DFT results

At the RPBE + dilute-defect thermodynamics level, AlCu (space group C2/m) (0.2 at.% excess Cu, cell with β = 125°) (remark: the same calculation in r2SCAN missed its lab check on diffusion in compounds; a lower path may exist) shows an effective activation energy for diffusion along a via the Al antisite-vacancy pair at 300 °C (formation + migration) of 2.42 eV and an effective activation energy for diffusion along a via the Cu antisite-vacancy pair at 300 °C (formation + migration) of 1.92 eV.
According to r2SCAN + dilute-defect thermodynamics, Al3V (space group I4/mmm) (0.2 at.% excess Al, D022 structure) (remark: this method missed its lab check on diffusion in compounds; uses lower magnetic states in which it wasn't relaxed) has a Q$_{eff}$ ∥ c (300 °C, Al antisite-vacancy pair, formation + migration) of 4.83 eV and a Q$_{eff}$ ∥ c (300 °C, V antisite-vacancy pair, formation + migration) of 6.72 eV.
According to r2SCAN + dilute-defect thermodynamics, NiAl$_3$ (space group Pnma) (0.2 at.% excess Ni) (remark: this method missed its lab check on diffusion in compounds; a lower path may exist) has an effective activation energy for diffusion along b via the Al antisite-vacancy pair at 300 °C (formation + migration) of 6.95 eV and an effective activation energy for diffusion along b via the Ni antisite-vacancy pair at 300 °C (formation + migration) of 2.17 eV.
According to r2SCAN + dilute-defect thermodynamics, AlCu$_3$ (space group Pmmn) (0.2 at.% excess Al, with the a axis shorter than b) (remark: this method missed its lab check on diffusion in compounds; a lower path may exist) has an effective activation energy for diffusion along b via the Al antisite-vacancy pair at 300 °C (formation + migration) of 1.74 eV and a Q$_{eff}$ for b-axis diffusion via divacancies at 300 °C, E$_f$ + E$_m$ of 3.53 eV.